DFT results

When the band of the bend of OH bonded to Ga and In (one mode per cell) at the reacting site before the step O-H* + TiCl4 → O-TiCl3* + HCl on amorphous InGaZnO<sub>4</sub> with 6.9 OH/nm² (lateral cell size 1.2 nm²) is calculated with r²SCAN+rVV10 (remark: such values missed their lab check in r2SCAN+rVV10; one small patch, and a learned potential made the glass), the harmonic frequency is 947 cm⁻¹ and the harmonic wavenumber after deuteration (H → D) is 714 cm⁻¹.
We ran RPBE ΔSCF on r²SCAN+rVV10 geometries on an N atom (bonded to 2 C and Hf) of intact adsorbed HfCp(NMe2)3 on clean NiSi(010) (Pnma setting, b the shortest axis) (adsorbed at a surface density of 0.44 × 10¹⁴ per cm²) (remark: its lab check passed, but had no case like this; the thin slab distorts; the surface is metastable, as it has a lower form) and found that its N 1s binding energy (referenced to the Fermi level, calibrated to one measured line) is 398.16 eV.